At the r2SCAN level, AsCaCoH [P4/nmm, no. 129] shows a density of 4.89 g/cm³, an energy above competing phases of 7 meV/atom, a cohesive energy of 3.68 eV/atom and a states at Fermi level of 0.29 per eV per atom. At the HSE06 level, AsCa2O12W2Y [I41/a, no. 88] shows a density of 5.92 g/cm³ and an energy above competing phases of 1 meV/atom. Experiment gives it a density of 5.95 g/cm³ (paraniite-(Y), single crystal, calculated from X-ray cell). At the r2SCAN+rVV10 level, ordered CdSnSb0.5P1.5 [C2, no. 5] shows a density of 5.16 g/cm³, an energy above competing phases of 25 meV/atom and a cohesive energy of 2.99 eV/atom. At the HSE06+D3 level, AsDyTe [Pnma, no. 62] shows a density of 8.60 g/cm³ and an energy above competing phases of -124 meV/atom. According to r2SCAN+rVV10, Cu2Te2Y5 [Cmce, no. 64] has a density of 5.91 g/cm³, an energy above competing phases of 29 meV/atom, a cohesive energy of 4.67 eV/atom and a states at Fermi level of 0.69 per eV per atom. At the r2SCAN level, Cu4Mn [I4/m, no. 87] shows a density of 8.53 g/cm³, an energy above competing phases of -1 meV/atom, a cohesive energy of 3.80 eV/atom and a states at Fermi level of 0.31 per eV per atom. At the r2SCAN+rVV10 level, CsAsBr4 [P-1] shows a density of 4.40 g/cm³, an energy above competing phases of 29 meV/atom and a cohesive energy of 2.67 eV/atom. At the r2SCAN0 level, Mg31VO32 [Pm-3m] shows a density of 3.74 g/cm³ and an energy above competing phases of 2 meV/atom.